Computed values

Crystal & Space group & Theory & Remark & Enthalpy of formation [eV/atom] \\
\hline
Ca2ZrSnN4 & No. 10 & PBEsol & - & -1.10 \\
Ca3Rh & Pnma & LDA & doubtful: it includes the strain energy of another functional's geometry & -0.32 \\
Sn3GeTe4 & Amm2 & rVV10 & doubtful: it relaxed to a cell whose proportions differ from the given one's by over 8% & -0.18 \\
La3Zn2CdGa9 & No. 22 & PBEsol & doubtful: it relaxed to a cell whose proportions differ from the given one's by over 8% & -0.53 \\